DFT results

antipolar orthorhombic (Pbca) HfO2 doped with 3.12 cat.% Mg, charge-compensated by oxygen vacancies on 1.56% of the O sites, in-plane lattice fixed to the polar phase's (001) plane at -3% biaxial strain, most stable orientation of this phase, one Hf31MgO63 special quasirandom structure
functional: r²SCAN+rVV10
mean atomic charge of Mg from Bader analysis: 1.77 e
mean atomic charge of Hf from Bader analysis: 2.72 e
mean atomic charge of O from Bader analysis: -1.37 e

polar orthorhombic (Pca21) ZrO2 with Mg on 3.12% of the cation sites and compensating vacancies on 1.56% of the O sites, (111) film at -3% biaxial strain, one quasi-random Zr31MgO63 cell
functional: r²SCAN+rVV10
mean atomic charge of Mg from Bader analysis: 1.77 e
mean atomic charge of Zr from Bader analysis: 2.68 e
mean atomic charge of O from Bader analysis: -1.35 e

t-phase ZrO2 (P42/nmc) with 6.25% Mg (cation-site basis) and 3.12% compensating O vacancies (O-site basis), in-plane lattice fixed to the polar phase's (111) plane at +2% biaxial strain, most stable orientation of this phase, one Zr30Mg2O62 special quasirandom structure
functional: r²SCAN+rVV10
remark: the tetragonal cell is distorted, and is tetragonal only on average
mean atomic charge of Mg from Bader analysis: 1.77 e
mean atomic charge of Zr from Bader analysis: 2.69 e
mean atomic charge of O from Bader analysis: -1.36 e

polar orthorhombic Hf0.5Zr0.5O2 (space group 29) with cation-site Mg at 9.38% and compensating O vacancies on 4.69% of the O sublattice, σ = 0, single SQS configuration, Zr15Hf14Mg3O61
functional: r²SCAN+rVV10
mean atomic charge of Mg from Bader analysis: 1.76 e
mean atomic charge of Hf from Bader analysis: 2.71 e
mean atomic charge of Zr from Bader analysis: 2.69 e
mean atomic charge of O from Bader analysis: -1.37 e